First-principles data

Q: What does RPBE give for adsorbed HCHO on the clean (001) surface of C54-TiSi₂ (molecular adsorption, coverage 0.64 nm⁻²) (remark: not checked against measurements; the thin slab distorts; the surface is metastable, as it has a lower form)?
A: The adsorption energy, negative when adsorption is favourable is -1.67 eV.

Task: estimate the LDA on rescaled PBEsol geometries result for the ledge along [001] on the (110)-oriented surface of Mo (Im3̄m) (non-reconstructed (750) vicinal slab, 1 ML step height, 13.3 Å terrace width) (remark: such dipoles came out smaller than the few measured ones).
Answer: step dipole moment per repeat unit (positive when it reduces the work function) 0.242 D

Task: estimate the r²SCAN-D4//ωB97X-D3(BJ) result for the gas-phase dissociative electron attachment e⁻ + Mg(OMe)2 → Mg(OMe) + OCH3⁻ (remark: not checked against measurements).
Answer: reaction threshold energy from thermochemistry at 0 K 2.36 eV

Task: estimate the r²SCAN result for the H-vacancy pair (Hᵢ–v_Ga) in beta-Ga₂O₃ (C2/m) (charge -2, on the Ga site with 4 O at 1.84 to 1.87 Å, the Ga site with 4 O at 1.84 to 1.87 Å and the Ga site with 4 O at 1.84 to 1.87 Å, atom: O with 1 H at 0.97 Å and 2 Ga at 1.94 Å, 1.0 Å from the defect).
Answer: ground-state q_Bader(O) -1.31 e and Bader charge difference Δq of O (defective minus pristine crystal) -0.01 e

Q: What does r²SCAN+rVV10 give for the reaction B-O + NH3 → B-NH2 + H-O of one molecule with one B-O bond in BPSG (Si₂₈B₆P₄O₇₅ model, Si:B:P = 14:3:2) (at one 1.36 Å bond picked for a low product, with the attacked B bonded to 3 O, and the leaving O to 1 B and 1 Si at an angle of 149° to the bond, before the molecule comes) (remark: the glass is a bond-switching model)?
A: The QTAIM charge of the attacked B center is 2.44 e and the net atomic charge of the leaving O from Bader analysis is -1.63 e.

Q: What does r²SCAN give for the O-Be pair (O_N–Be_Ga) in wurtzite GaN (charge 0, C3v symmetry, atom: the defect's Be, with 3 N as neighbours)?
A: The maximum eigenvalue of the atom's 3×3 on-site Hessian block (all other atoms frozen) is 13.4 eV/Å², the self-force constant along the middle principal axis with the rest of the lattice frozen is 13.1 eV/Å² and the minimum principal value of the onsite force-constant tensor Φii (all other atoms clamped) is 5.70 eV/Å².

Task: estimate the r²SCAN with semicore states result for an O atom (bonded to 1 In, 1 Ga and 1 Zn at 1.85 to 2.05 Å) in low-density a-InGaZnO₄ model with ρ = 5.53 g·cm⁻³ (non-defective cell, melt-quench realization 2) (remark: such values missed their lab check; a learned potential made the glass).
Answer: C_Q (e²qQ/h) of ¹⁷O 4.59 MHz

Task: estimate the r²SCAN+rVV10 result for Hf(OEt)4 adsorbed on TiN(111), with a full layer of NH in the places of the next N (coverage 0.68 per nm², intact) (remark: not checked against measurements; an idealized termination; counts from the monomer, though the vapour can be largely dimers).
Answer: adsorption energy, negative when adsorption is favourable -1.37 eV